Compound & Symmetry & Case & Method & Result \\
\hline
ordered Mg0.5Zn0.5Se & P-4m2, no. 115 & Ba substituting for Zn, atomically ordered alloy & r2SCAN+rVV10 & Q_Bader(Ba), q = 0 1.43 e \\
sellaite (MgF2) & - & Ba substituting for Mg & DFT-r2SCAN & Q_Bader(Ba), q = 0 1.69 e \\
BaF2(111) & - & top Ba atom (originally bonded to 7 F) carrying 2 CH3 (the surface has 2 F fewer), 1.48 nm² cell & r2SCAN+rVV10 & Bader partial charge on the barium atom 1.66 e; total Bader charge of the ligands -1.57 e; outward shift of the Ba atom 0.00 Å; bond length from the Ba atom to its nearest bonded surface atom 2.62 Å; remaining back-bond count of the Ba atom to the surface 5 \\